First-principles data

* kyanite-type Al2GeO5 (space group #2), Co_Al defect, site 2i at 0.04 0.32 0.3: r2SCAN with HSE06 band edges unpaired electrons (charge +1) 1, unpaired electrons (charge 0) 0.00, unpaired electrons (charge -1) 3
* Sc6Ga2CO (space group #123), (101) surface plane, terminated by ScO (out of Sc2O) over ScGa: r²SCAN work function 2.97 eV
* Zn2TeSe (space group #122), Ni_Zn defect, in the growth that favours it most: r2SCAN+rVV10 with HSE06 band edges formation energy with Fermi level at valence band top (charge +1) 0.55 eV, formation energy with Fermi level at valence band top (charge 0) 0.68 eV, formation energy with Fermi level at valence band top (charge -1) 2.10 eV, formation energy with Fermi level at valence band top (charge -2) 4.66 eV
* CsScMo2O8 (space group P-3m1): r²SCAN energy above hull 0.0 meV/atom, cohesive energy 5.82 eV/atom, density 3.47 g/cm³
* Ba3P6O6N8 (space group #147), (0001) surface plane, terminated by half a plane of Ba over Ba and 3 O, from the bulk band edges: HSE06 electron affinity -2.20 eV
* β-SnB4O7, In_Sn defect, in the growth that favours it most: r2SCAN with HSE06 band edges formation energy with Fermi level at valence band top (charge +1) -0.30 eV, formation energy with Fermi level at valence band top (charge 0) 1.13 eV, formation energy with Fermi level at valence band top (charge -1) 3.38 eV
* BaLaAgTe2S (space group #63), (011) surface plane, terminated by Ag over Te, from the bulk band edges: r2SCAN+rVV10 ionization energy 5.38 eV
* Mg3BN3 (space group #123), Li_Mg defect, site 2h at 0.5 0.5 0.26: DD-RSH-CAM (remark: further charges may be stable) transition level above valence band (0/-1) 0.89 eV, transition level below conduction band (0/-1) 0.98 eV
* Y4Pd3Si (space group #25), (001) surface plane, terminated by Y over Pd, Pd, Y, Y and Si: r²SCAN work function 3.01 eV
* BaCu6Ge2S8 (space group #57), vanadium-for-Cu substitution, site 8e at 0.05 0.0 0.63: HSE06 transition level above valence band (+2/+1) 0.02 eV, transition level below conduction band (+2/+1) 2.06 eV, transition level above valence band (+1/0) 1.70 eV, transition level below conduction band (+1/0) 0.39 eV, transition level above valence band (0/-1) 1.82 eV, transition level below conduction band (0/-1) 0.27 eV
* Zn5TeSe4 (space group #119), N_Se defect, site 4f at 0 0.5 0.05, in the growth that favours it most: r2SCAN with HSE06 band edges formation energy with Fermi level at valence band top (charge 0) 2.60 eV, formation energy with Fermi level at valence band top (charge -1) 2.68 eV
* La2Ru2Ga3 (space group #2), (001) surface plane, terminated by Ga over La: r²SCAN work function 3.85 eV
* Al5As3S3 (space group #25), V_As defect, site 1c at 0.5 0 0.26, in the growth that favours it most: r2SCAN with HSE06 band edges (remark: further charges may be stable) formation energy with Fermi level at valence band top (charge +3) 1.62 eV, formation energy with Fermi level at valence band top (charge +2) 1.78 eV, formation energy with Fermi level at valence band top (charge +1) 1.70 eV, formation energy with Fermi level at valence band top (charge 0) 2.81 eV, formation energy with Fermi level at valence band top (charge -1) 3.91 eV, formation energy with Fermi level at valence band top (charge -2) 6.36 eV
* bridgmanite (MgSiO3) (space group #62), Li_Mg defect: HSE06 (remark: further charges may be stable) transition level above valence band (+1/0) 0.34 eV, transition level below conduction band (+1/0) 7.59 eV, transition level above valence band (0/-1) 0.68 eV, transition level below conduction band (0/-1) 7.25 eV
* K2PdBr4 (space group P4/mmm), (110) surface, ending in half a plane of K over Br, from the bulk band edges: HSE06 electron affinity 3.13 eV
* HfS3 (space group #11), V_S defect, site 2e at 0.62 0.25 0.83, in the growth that favours it most: r2SCAN+rVV10 with HSE06 band edges formation energy with Fermi level in mid gap 0.25 eV
* Ca3Au2Bi2 (space group #65), (010) surface plane, terminated by half a plane of Bi over Ca: r2SCAN+rVV10 mean surface energy 0.83 J/m², mean tensile surface stress averaged over directions 0.2 N/m
* wurtz-stannite Li2CdSnS4, V_Li defect, in the growth that favours it most: r2SCAN with HSE06 band edges (remark: further charges may be stable) formation energy with Fermi level in mid gap 0.94 eV
* SnIrS (space group #14), (001) surface plane, terminated by S over Sn: r²SCAN work function 4.72 eV
* δ′-Ti2N, (001) surface plane, terminated by Ti over N: r²SCAN work function 3.59 eV
* PaHCl2 (space group #160): r2SCAN+rVV10 states at Fermi level with spin-orbit coupling 0.04 per eV per atom
* Nb2CAs MAX phase, (10-10) surface plane, terminated by As (out of Nb2As) over 2 Nb (out of Nb2As) and 2 C: r²SCAN surface energy 1.78 J/m2
* cristobalite-type BAsO4 (space group I-4), C on O's site, in the growth that favours it most: r2SCAN with HSE06 band edges (remark: further charges may be stable) formation energy with Fermi level at valence band top (charge -2) 15.99 eV
* anti-bixbyite Mg3N2, (111) surface plane, terminated by 3 Mg over 3 Mg and 6 Mg, from the bulk band edges: r²SCAN electron affinity 1.52 eV